Calculated properties

According to r²SCAN+rVV10, a surface O atom (bonded to Al, and to Ta of the adsorbate; 0.5 Å above the adsorbate-free surface's top heavy atom) beside intact adsorbed TaCl5 on amorphous Al2O3 surface with F at an areal density of 7.2 atoms/nm² (areal coverage of 0.90 per square nanometer) (remark: one small patch, and a learned potential made the glass; the surface is metastable, as it has a lower form; a bond of the surface opens) has a r(O-Al) of 1.75 Å and an O–Ta bond length to the adsorbate of 1.86 Å.